{"compound": "Pt-Au-Cu compound Pt2AuCu5", "space_group": "I4/mmm", "method": "r²SCAN+SOC", "density of states within about 0.2 eV of the Fermi level [states/eV per atom]": 0.348}
{"compound": "Al4PAs2Sb", "space_group": "R3m", "system": "+1% uniaxial strain along [0001]", "method": "GFN1-xTB (tight binding)", "volume [Å³/atom]": 22}
{"compound": "Ni-Ag compound Ni3Ag", "space_group": "Pm-3m", "method": "HSE06", "remark": "without LO-TO splitting", "top optical phonon [cm-1]": 262}
{"compound": "ScSeF", "space_group": "P6_3/mmc", "method": "PBEsol", "hole mass (harmonic mean over directions) [m_e]": 0.430, "shear modulus (Hill average) [GPa]": 53.72, "Young's modulus (Hill average) [GPa]": 138.4, "elastic constant C11 [GPa]": 187.6, "elastic constant C12 [GPa]": 108.0}
{"compound": "magnesium tungsten phosphide Mg3WP3", "space_group": "Cmcm", "method": "HSE06", "theoretical band gap [eV]": 0.0}
{"compound": "Zr-Ag-Cu compound Zr4AgCu", "space_group": "Cmmm", "method": "HSE06", "energy of formation [eV/atom]": -0.1}
{"compound": "YGe2TaO8", "space_group": "I-4m2", "method": "r²SCAN+D3(BJ)", "static permittivity": 14}
{"compound": "sodium lithium beryllium phosphide NaLiBe2P2", "space_group": "P-3m1", "method": "PBEsol", "bulk modulus [GPa]": 55}
{"compound": "TaMo2Pt", "space_group": "Ama2", "method": "PET-MAD-S 1.6 (machine-learned potential)", "volume [Å³/atom]": 16}
{"compound": "LaIrZn", "space_group": "P-6m2", "system": "+1.6% uniaxial strain along [1-100]", "method": "HSE06", "remark": "without LO-TO splitting", "top optical phonon [cm-1]": 221}
{"compound": "GaAlIn4P4Sb2", "space_group": "P1", "system": "lattice fixed to that of In4AlGaAs4Sb2", "method": "MACE-MPA-0 (machine-learned potential)", "lowest optical phonon at the zone centre (negative if imaginary) [cm⁻¹]": 48.44}
{"compound": "Co-Ni-Cu compound CoNiCu", "space_group": "P3m1", "method": "r2SCAN", "lowest optical phonon at the zone centre (negative if imaginary) [cm⁻¹]": 103.3}
{"compound": "Mn2LaSbAs", "space_group": "Cmcm", "method": "PET-OMat-S (machine-learned potential)", "remark": "doubtful: it relaxed to a cell whose proportions differ from the given one's by over 8%", "volume [Å³/atom]": 20}
{"compound": "Pt4ScHfMg2Sr2", "space_group": "C222", "method": "LAK", "theoretical band gap [eV]": 0.0}
{"compound": "epsilon-Bi2O3", "system": "(100) in-plane biaxial strain of +1.5%", "method": "LDA", "energy relative to the unstrained cell [meV/atom]": 2.151, "mean in-plane stress, positive in tension [GPa]": 1.338}
{"compound": "Ba-Cu compound Ba2Cu", "space_group": "Amm2", "method": "LDA", "density of states within about 0.2 eV of the Fermi level [states/eV per atom]": 0.960, "mean Fermi velocity [10⁵ m/s]": 3.036}